Simulation summary

With r²SCAN+rVV10, we obtain for an α-In2Se3-structured Ga2S3 single layer (at -1% biaxial strain, uniform polarization reversal at fixed lattice, at the transition state) (remark: not checked against measurements) a minimum bond length d(Ga–S) for Ga in 6-fold coordination of 2.21 Å, a distance from 6-coordinate Ga to its farthest S neighbor of 3.42 Å, a minimum bond length d(Ga–S) for Ga in 5-fold coordination of 2.21 Å and a distance from 5-coordinate Ga to its farthest S neighbor of 3.19 Å.